When Sn on the Si site at the (011) twin boundary in MnP-type NiSi (one solute atom per 0.66 nm²) is calculated with RPBE (remark: not checked against measurements), the change in Griffith work of interfacial separation per solute atom (Rice-Wang, negative if embrittling), solute at the energetically preferred site on either fracture surface is -1.49 eV.

When the reactant-side complex (gas-phase oxidative addition, IrH(CO)3 + CH3CH2I → IrH(C2H5)I(CO)3) (singlet) is calculated with ωB97X-D3(BJ), the entropy minus the summed entropies of the isolated reactants, all at 1 bar and 298 K is -162.5 J/(mol K) and the Hirshfeld group charge Q of the atoms originating from the first reactant is -0.21 e.